Computed values

- Sc2FeGe2 (Pbam): r2SCAN meta-GGA average atomic basin volume of scandium from Bader analysis 11.6 Å³, average atomic basin volume of iron from Bader analysis 18.2 Å³, average atomic basin volume of germanium from Bader analysis 22.8 Å³
- Sr3Cu2In7 (R-3m): r2SCAN meta-GGA average atomic basin volume of strontium from Bader analysis 21.5 Å³, average atomic basin volume of copper from Bader analysis 18.4 Å³, average atomic basin volume of indium from Bader analysis 29.2 Å³
- K2Cu2HgBr6 (C2/m): r2SCAN+rVV10 average atomic basin volume of potassium from Bader analysis 23.5 Å³, average atomic basin volume of copper from Bader analysis 16.1 Å³, average atomic basin volume of mercury from Bader analysis 22.1 Å³, average atomic basin volume of bromine from Bader analysis 37.6 Å³
- C13H17ClN2O (P-1): r2SCAN+rVV10 average atomic basin volume of carbon from Bader analysis 9.1 Å³, average atomic basin volume of hydrogen from Bader analysis 6.2 Å³, average atomic basin volume of oxygen from Bader analysis 13.5 Å³, average atomic basin volume of nitrogen from Bader analysis 13.5 Å³, average atomic basin volume of chlorine from Bader analysis 33.9 Å³
- Ba2Pd6AlAs (R-3m): r2SCAN meta-GGA average atomic basin volume of barium from Bader analysis 26.8 Å³, average atomic basin volume of palladium from Bader analysis 23.2 Å³, average atomic basin volume of aluminum from Bader analysis 7.8 Å³, average atomic basin volume of arsenic from Bader analysis 18.6 Å³
- Sr8AgGa2 (C2/m): r2SCAN meta-GGA average atomic basin volume of strontium from Bader analysis 28.7 Å³, average atomic basin volume of silver from Bader analysis 69.7 Å³, average atomic basin volume of gallium from Bader analysis 63.9 Å³
- MgNb2Se4 (C2/m): r2SCAN meta-GGA average atomic basin volume of magnesium from Bader analysis 6.0 Å³, average atomic basin volume of niobium from Bader analysis 14.4 Å³, average atomic basin volume of selenium from Bader analysis 27.8 Å³
- V4GaAlN2 (P-6m2): r2SCAN meta-GGA average atomic basin volume of vanadium from Bader analysis 10.2 Å³, average atomic basin volume of gallium from Bader analysis 17.3 Å³, average atomic basin volume of aluminum from Bader analysis 15.7 Å³, average atomic basin volume of nitrogen from Bader analysis 9.6 Å³
- La4MnOSe6 (P63mc): r2SCAN meta-GGA average atomic basin volume of lanthanum from Bader analysis 21.0 Å³, average atomic basin volume of manganese from Bader analysis 13.0 Å³, average atomic basin volume of oxygen from Bader analysis 13.8 Å³, average atomic basin volume of selenium from Bader analysis 31.0 Å³
- Sr6AlMo3O14 (C2): r2SCAN+U average atomic basin volume of strontium from Bader analysis 16.2 Å³, average atomic basin volume of aluminum from Bader analysis 3.2 Å³, average atomic basin volume of molybdenum from Bader analysis 9.7 Å³, average atomic basin volume of oxygen from Bader analysis 13.4 Å³
- VRhGe (Pnma): r2SCAN meta-GGA average atomic basin volume of vanadium from Bader analysis 10.9 Å³, average atomic basin volume of rhodium from Bader analysis 17.7 Å³, average atomic basin volume of germanium from Bader analysis 15.2 Å³
- Nb2MoCo (P4/mmm): r2SCAN meta-GGA average atomic basin volume of niobium from Bader analysis 14.9 Å³, average atomic basin volume of molybdenum from Bader analysis 17.9 Å³, average atomic basin volume of cobalt from Bader analysis 15.2 Å³
- V4CNS2 (P-3m1): r2SCAN meta-GGA average atomic basin volume of vanadium from Bader analysis 8.6 Å³, average atomic basin volume of carbon from Bader analysis 11.2 Å³, average atomic basin volume of nitrogen from Bader analysis 10.7 Å³, average atomic basin volume of sulfur from Bader analysis 18.0 Å³
- LiThPdGe2 (I-4m2): r2SCAN meta-GGA average atomic basin volume of lithium from Bader analysis 3.2 Å³, average atomic basin volume of thorium from Bader analysis 23.6 Å³, average atomic basin volume of palladium from Bader analysis 21.9 Å³, average atomic basin volume of germanium from Bader analysis 22.2 Å³
- La6Ni3Zn (P21/m): r2SCAN meta-GGA average atomic basin volume of lanthanum from Bader analysis 29.6 Å³, average atomic basin volume of nickel from Bader analysis 24.6 Å³, average atomic basin volume of zinc from Bader analysis 31.4 Å³
- Cd2GeSiAs4 (I-4): r2SCAN+rVV10 average atomic basin volume of cadmium from Bader analysis 22.6 Å³, average atomic basin volume of germanium from Bader analysis 19.2 Å³, average atomic basin volume of silicon from Bader analysis 13.5 Å³, average atomic basin volume of arsenic from Bader analysis 29.1 Å³